Simulation summary

According to rigid-ion Morse (force field), TiGeO4 (space group I-4m2, #119) (+2% biaxial strain in the (001) plane, other dimensions held) has an energy relative to the unstrained cell of 13.69 meV/atom and a mean in-plane stress, positive in tension of 9.550 GPa.
At the SevenNet-0 (machine-learned potential) level, ordered Mg0.5Zn0.5BeS2 (space group P-42m, #111) (+1% biaxial strain in the (001) plane) shows an energy relative to the unstrained cell of 1.166 meV/atom and a mean in-plane stress, positive in tension of 1.041 GPa.